Calculated properties

## LuPtAs (P63/mmc)
r²SCAN results
density: 12.74 g/cm³
energy above competing phases: 45 meV/atom
cohesive energy: 5.54 eV/atom
states at Fermi level: 0.20 per eV per atom

## Ca3Au2Bi2 (Immm)
r²SCAN+rVV10 results
density: 7.86 g/cm³
energy above competing phases: 98 meV/atom
cohesive energy: 3.54 eV/atom
states at Fermi level: 0.39 per eV per atom

## CrIn<sub>8</sub>Mg<sub>7</sub>F<sub>40</sub> (P-1)
r²SCAN results
density: 4.28 g/cm³
energy above competing phases: 35 meV/atom
cohesive energy: 4.41 eV/atom

## Sc<sub>6</sub>Te<sub>2</sub>Se (C2/m)
r²SCAN results
density: 4.89 g/cm³
energy above competing phases: 28 meV/atom
cohesive energy: 4.47 eV/atom
states at Fermi level: 0.59 per eV per atom